Calculated properties

We ran LAK on BaCa3Ir2Ag2N2 in Fmmm (remark: doubtful: it includes the strain energy of another functional's geometry) and found that its mixing energy relative to Ba2IrAgN and Ca2IrAgN in the P4/mmm structure is 58.12 meV/atom.